Formula  Case  Functional  Remark  Result
aqueous cleavage of the Si-H bond of Si(SiH3)3-H (a cluster model of silicon) by water (helped by ethylenediamine)  3 additional explicit water molecules, 1 M etchant, associative mechanism  PBE0-D3(BJ)/SMD//B3LYP-D4  this method missed its lab check  Gibbs energy of the reactant complex relative to the separated reactants (25 °C) 24.4 kJ/mol; Gibbs energy of the first transition state relative to the separated reactants (Si-O forms, 25 °C) 70.4 kJ/mol; Gibbs energy of the intermediate relative to the separated reactants (adduct, 25 °C) 56.9 kJ/mol; Gibbs energy of the second transition state relative to the separated reactants (Si-H breaks and H transfer, 25 °C) 83.2 kJ/mol; Gibbs energy of the product complex relative to the separated reactants (25 °C) -19.4 kJ/mol
the aqueous cleavage of the Si-N bond of Si(NHSiH3)2(NH2)-NH2 (a cluster model of silicon nitride) by water (helped by H2PO4⁻)  3 further explicit waters, etchant at 1 mol/L, associative path  ωB97M-V/C-PCM//B3LYP-D4  this method missed its lab check  Gibbs energy of the reactant complex relative to the separated reactants (25 °C) 39.5 kJ/mol; Gibbs energy of the first transition state relative to the separated reactants (Si-O forms, 25 °C) 45.4 kJ/mol; Gibbs energy of the first intermediate relative to the separated reactants (adduct, 25 °C) 2.7 kJ/mol; Gibbs energy of the second transition state relative to the separated reactants (H transfer, 25 °C) 33.3 kJ/mol; Gibbs energy of the second intermediate relative to the separated reactants (adduct, 25 °C) -4.5 kJ/mol; Gibbs energy of the third transition state relative to the separated reactants (Si-O forms, 25 °C) 34.0 kJ/mol
Si-C bond breaking by HF₂⁻ in the water-solvated SiF₃-CH₃ cluster model of a low-permittivity organosilicate  2 additional explicit water molecules, 1 M etchant, associative mechanism  LC-ωPBE-D3(BJ)/SMD//B3LYP-D4  this method missed its lab check  Gibbs energy of the reactant complex relative to the separated reactants (25 °C) 30.4 kJ/mol; Gibbs energy of the first transition state relative to the separated reactants (Si-F forms and H transfer, 25 °C) 36.3 kJ/mol; Gibbs energy of the first intermediate relative to the separated reactants (adduct, 25 °C) 11.0 kJ/mol; Gibbs energy of the second intermediate relative to the separated reactants (adduct, 25 °C) 47.4 kJ/mol; Gibbs energy of the third transition state relative to the separated reactants (Si-C breaks and H transfer, 25 °C) 125.6 kJ/mol; Gibbs energy of the product complex relative to the separated reactants (25 °C) -111.2 kJ/mol
cleavage of the Si–F bond in the Si(SiH₃)₃–F cluster model of halogen-etched silicon by OH⁻ in aqueous solution  3 additional explicit water molecules, 1 M etchant, associative mechanism  LC-ωPBE-D3(BJ)/SMD//B3LYP-D4  this method missed its lab check  Gibbs energy of the reactant complex relative to the separated reactants (25 °C) 23.0 kJ/mol; Gibbs energy of the intermediate relative to the separated reactants (adduct, 25 °C) -10.4 kJ/mol; Gibbs energy of the second transition state relative to the separated reactants (Si-F breaks, 25 °C) -1.4 kJ/mol; Gibbs energy of the product complex relative to the separated reactants (25 °C) -35.4 kJ/mol
aqueous Si-O scission with H₃PO₄ as the etching species (Si(OSiH₃)₂Cl-OSiH₃ cluster for SiO₂)  3 additional explicit water molecules, 1 M etchant, associative mechanism  ωB97M-V/C-PCM//B3LYP-D4  this method missed its lab check  Gibbs energy of the reactant complex relative to the separated reactants (25 °C) 36.9 kJ/mol; Gibbs energy of the first transition state relative to the separated reactants (Si-O forms, 25 °C) 53.3 kJ/mol; Gibbs energy of the intermediate relative to the separated reactants (adduct, 25 °C) 52.5 kJ/mol; Gibbs energy of the second transition state relative to the separated reactants (Si-O breaks and H transfer, 25 °C) 83.4 kJ/mol; Gibbs energy of the product complex relative to the separated reactants (25 °C) 53.1 kJ/mol
H₃PO₄-assisted hydrolysis of the Ge–Ge bond in the germanium cluster model GeH₂(GeH₃)-GeH₃ in aqueous solution  direct mechanism with no adduct intermediate, 3 additional explicit waters, etchant concentration 1 mol/L  PBE0-D3(BJ)/SMD//B3LYP-D4  this method missed its lab check  Gibbs energy of the reactant complex relative to the separated reactants (25 °C) 23.2 kJ/mol; Gibbs energy of the first transition state relative to the separated reactants (Ge-O forms and Ge-Ge breaks, 25 °C) 179.2 kJ/mol; Gibbs energy of the intermediate relative to the separated reactants (with the bond broken and a new group on the center, 25 °C) 157.6 kJ/mol; Gibbs energy of the product complex relative to the separated reactants (25 °C) 53.6 kJ/mol
Ge–O bond cleavage in Ge(OH)₃-OSi(OH)₃ (a cluster model of SiGe oxide) by HCl in aqueous solution  associative route in 1 M pre-associated etchant with 3 extra explicit solvent waters  ωB97M-V/SMD//B3LYP-D4  this method missed its lab check  Gibbs energy of the reactant complex relative to the separated reactants (25 °C) 3.5 kJ/mol; Gibbs energy of the first transition state relative to the separated reactants (Ge-Cl forms, 25 °C) 12.4 kJ/mol; Gibbs energy of the first intermediate relative to the separated reactants (adduct, 25 °C) 10.0 kJ/mol; Gibbs energy of the second transition state relative to the separated reactants (H transfer, 25 °C) 17.9 kJ/mol; Gibbs energy of the second intermediate relative to the separated reactants (adduct, 25 °C) 16.7 kJ/mol; Gibbs energy of the third transition state relative to the separated reactants (Ge-O breaks, 25 °C) 23.4 kJ/mol
aqueous cleavage of the Si-O bond of Si(OH)2F-OSiH3 (a cluster model of SiO2) by water (helped by NH4⁺)  3 additional explicit water molecules, 1 M etchant, associative mechanism  ωB97M-V/C-PCM//B3LYP-D4  this method missed its lab check  Gibbs energy of the reactant complex relative to the separated reactants (25 °C) 18.3 kJ/mol; Gibbs energy of the first transition state relative to the separated reactants (Si-O forms, 25 °C) 52.9 kJ/mol; Gibbs energy of the first intermediate relative to the separated reactants (adduct, 25 °C) 44.4 kJ/mol; Gibbs energy of the second intermediate relative to the separated reactants (adduct, 25 °C) 67.6 kJ/mol; Gibbs energy of the third intermediate relative to the separated reactants (adduct, 25 °C) 58.0 kJ/mol; Gibbs energy of the fourth transition state relative to the separated reactants (Si-O breaks, 25 °C) 63.4 kJ/mol